{"formula": "gaseous SO2(OH)", "case": "name: hydroxodioxosulfur", "xc": "binary-encounter-Bethe (BEB) theory on Hartree-Fock orbitals with an ωB97M-V threshold", "remark": "not checked against measurements", "Maxwellian EII rate coefficient at kT_e = 2 eV [m³/s]": 3.9e-17, "Maxwellian EII rate coefficient at kT_e = 3 eV [m³/s]": 4.6e-16, "Maxwellian EII rate coefficient at kT_e = 5 eV [m³/s]": 4.2e-15, "Maxwellian EII rate coefficient at kT_e = 10 eV [m³/s]": 3e-14}
{"formula": "gaseous IrCp(CO)(N2)", "case": "name: carbonyl(cyclopentadienyl)(dinitrogen)iridium", "xc": "binary-encounter-Bethe (BEB) theory on Hartree-Fock orbitals with an ωB97M-V threshold", "remark": "not checked against measurements; Hartree-Fock's electronic state may differ from DFT's", "Maxwellian EII rate coefficient at kT_e = 2 eV [m³/s]": 1e-15, "Maxwellian EII rate coefficient at kT_e = 3 eV [m³/s]": 6e-15, "Maxwellian EII rate coefficient at kT_e = 5 eV [m³/s]": 3.1e-14, "Maxwellian EII rate coefficient at kT_e = 10 eV [m³/s]": 1.5e-13}
{"formula": "gaseous Rh(OAc)2", "case": "name: bis(acetato)rhodium", "xc": "binary-encounter-Bethe (BEB) theory on Hartree-Fock orbitals with an ωB97M-V threshold", "remark": "not checked against measurements; Hartree-Fock's electronic state may differ from DFT's", "Maxwellian EII rate coefficient at kT_e = 2 eV [m³/s]": 1.8e-16, "Maxwellian EII rate coefficient at kT_e = 3 eV [m³/s]": 1.8e-15, "Maxwellian EII rate coefficient at kT_e = 5 eV [m³/s]": 1.5e-14, "Maxwellian EII rate coefficient at kT_e = 10 eV [m³/s]": 9.7e-14}
{"formula": "gaseous SnMe(NH2)3", "case": "name: triamido(methyl)tin", "xc": "binary-encounter-Bethe (BEB) theory on Hartree-Fock orbitals with an ωB97M-V threshold", "remark": "not checked against measurements", "Maxwellian EII rate coefficient at kT_e = 2 eV [m³/s]": 3.8e-16, "Maxwellian EII rate coefficient at kT_e = 3 eV [m³/s]": 3e-15, "Maxwellian EII rate coefficient at kT_e = 5 eV [m³/s]": 1.9e-14, "Maxwellian EII rate coefficient at kT_e = 10 eV [m³/s]": 9.8e-14}
{"formula": "gaseous TiCl2(NMe2)", "case": "name: dichloro(dimethylamido)titanium", "xc": "binary-encounter-Bethe (BEB) theory on Hartree-Fock orbitals with an ωB97M-V threshold", "remark": "not checked against measurements; its ionization threshold is unsure; Hartree-Fock's electronic state may differ from DFT's", "Maxwellian EII rate coefficient at kT_e = 2 eV [m³/s]": 3.9e-16, "Maxwellian EII rate coefficient at kT_e = 3 eV [m³/s]": 3.1e-15, "Maxwellian EII rate coefficient at kT_e = 5 eV [m³/s]": 2.1e-14, "Maxwellian EII rate coefficient at kT_e = 10 eV [m³/s]": 1.1e-13}
{"formula": "gaseous BMeCl2", "case": "name: dichloro(methyl)borane", "xc": "binary-encounter-Bethe (BEB) theory on Hartree-Fock orbitals with an ωB97M-V threshold", "remark": "not checked against measurements", "Maxwellian EII rate coefficient at kT_e = 2 eV [m³/s]": 1.3e-16, "Maxwellian EII rate coefficient at kT_e = 3 eV [m³/s]": 1.4e-15, "Maxwellian EII rate coefficient at kT_e = 5 eV [m³/s]": 1.1e-14, "Maxwellian EII rate coefficient at kT_e = 10 eV [m³/s]": 6.7e-14}